Simulation summary

At the r2SCAN level, the (210) surface of WMoC (P21/c) shows a surface energy of 2.97 J/m².

According to r2SCAN, a (0001) slab of Li<sub>13</sub>InNb<sub>14</sub>O<sub>28</sub> (R3, no. 146) has a surface energy of 0.36 J/m².

At the r2SCAN level, a (012) slab of Ba<sub>4</sub>Sr<sub>4</sub>Ca<sub>4</sub>H<sub>5</sub>F<sub>19</sub> (C2, no. 5) (remark: may be polar) shows a surface energy of 0.64 J/m².

At the r2SCAN+rVV10 level, the (100) surface of Sm2(O2)(SeO3)2·2H2O (P21/c) shows a surface energy of 0.51 J/m².

According to r2SCAN, a (100) slab of Mn<sub>4</sub>OsPd<sub>27</sub> (Pm-3m, no. 221) has a surface energy of 1.74 J/m².

At the r2SCAN+rVV10 level, the (210) surface of Zr14NbAg2Hg2Sn (P42/m) shows a surface energy of 2.12 J/m².

According to r2SCAN, a (10-12) slab of ZnTi<sub>3</sub>N<sub>2</sub> (P6<sub>3</sub>/mmc, no. 194) has a surface energy of 1.98 J/m².

At the r2SCAN level, a (10-10) slab of NaY<sub>2</sub>S<sub>3</sub> (P6<sub>3</sub>/mmc, no. 194) shows a surface energy of 0.71 J/m².

According to r2SCAN+rVV10, a (10-10) slab of ArHgXe<sub>34</sub> (P-6m2, no. 187) has a surface energy of 0.07 J/m².

At the r2SCAN level, the (103) surface of Hf2Zn2GeSi (Pmn21) shows a surface energy of 1.38 J/m².

According to r2SCAN, the (10-11) surface of ZrGa2Al (P-3m1) has a surface energy of 1.02 J/m².

At the r2SCAN level, a (111) slab of DyPaO<sub>4</sub> (I4<sub>1</sub>/amd, no. 141) shows a surface energy of 1.15 J/m².

At the r2SCAN level, a (213) slab of BaTbCuSeS<sub>2</sub> (Pnma, no. 62) shows a surface energy of 0.69 J/m².

At the r2SCAN level, a (310) slab of Se<sub>2</sub>S (C2, no. 5) shows a surface energy of 0.07 J/m².

At the r2SCAN+rVV10 level, the (103) surface of Mg3ZnSe4 (I-42m) shows a surface energy of 0.74 J/m².

At the r2SCAN level, a (11-20) slab of Co<sub>4</sub>AlGe<sub>3</sub> (R3, no. 146) shows a surface energy of 1.59 J/m².